Computed values

HfPd$_{3}$Zn$_{2}$ (P$\bar{3}$m1) by r2SCAN → R(450 nm) 37 %, R(550 nm) 42 %, R(633 nm) 58 %, R(650 nm) 60 %
InTe2Se (P21/m) by r2SCAN+rVV10 → R(450 nm) 56 %, R(550 nm) 66 %, R(633 nm) 71 %, R(650 nm) 71 %